{"compound": "rhombohedral La2Y2In", "space_group": "R-3m, #166", "method": "r2SCAN", "elastic constant (C11) [GPa]": 79.1, "elastic constant (C12) [GPa]": 27.8, "elastic constant (C13) [GPa]": 12.7, "elastic constant (C33) [GPa]": 73.1, "elastic constant (C44) [GPa]": 21.0, "elastic constant (C14) [GPa]": -12.9}
{"compound": "TlPbInBr6", "space_group": "P-31c", "method": "r2SCAN+rVV10", "formation energy [eV/atom]": -0.98}